Calculated properties

Calculations on Mg2CdZn3Se6 (space group P3m1) (+0.5% biaxial strain in the (11-20) plane) with CHGNet 0.3.0+D3(BJ) (machine-learned potential) yield an elastic strain energy of 0.223 meV/atom and a mean in-plane normal stress in the tension-positive convention of 0.282 GPa.
Calculations on Al3InN4 (space group I4/mmm) (+2.4% uniaxial strain along [001], other dimensions held) with DFT (LDA) yield an average electron effective mass of 0.33 mₑ.
Calculations on CsAu3O2 (space group P-3m1) (on the lattice of CsAg3O2) with DFT-PBEsol yield an average electron effective mass of 0.79 mₑ.
With MACE-MPA-0 (machine-learned potential), we obtain for Ba2ZrHfO6 (space group Fm-3m) (on the lattice of Ba2ZrTiO6) a polycrystalline longitudinal elastic wave velocity vl of 6.800 km s⁻¹, a transverse acoustic velocity vT in polycrystalline form of 3.793 km s⁻¹ and a θD^el of 519.0 K.